Calculated properties

[vdW-DF3-opt2] monoclinic F6 Nb3 S6 Si2 (Cm): formation energy = -2.01 eV/atom
[r2SCAN+U] tetragonal lithium orthovanadate (Li3VO4) (I-42m): formation energy = -2.48 eV/atom
[HSE06+D3] Bi2ZnB2O7 (P-421m): formation energy = -1.86 eV/atom
[r2SCAN] AlB2-type yttrium diboride: formation energy = -0.63 eV/atom